Q: What does r2SCAN give for Be4Si2O7(OH)2 in Cmc21?
A: The switching energy barrier ΔE (upper limit) is 251 meV per atom, the upper limit on the depth of the polar energy well is 251 meV per atom and the energy difference ΔE (non-polar reference minus polar structure) is 251 meV per atom.

Q: What does r²SCAN+rVV10 give for FeCH3PO3·H2O in P2_1, monoclinic?
A: The switching energy barrier ΔE (upper limit) is 79.5 meV per atom, the upper limit on the depth of the polar energy well is 51.0 meV per atom and the energy difference ΔE (non-polar reference minus polar structure) is 51.0 meV per atom.

Q: What does r2SCAN give for TaSeO5 in P1, triclinic?
A: The switching energy barrier ΔE (upper limit) is 223 meV per atom, the upper limit on the depth of the polar energy well is 138 meV per atom and the upper limit on the intrinsic ferroelectric switching field Esw is 272 MV/cm.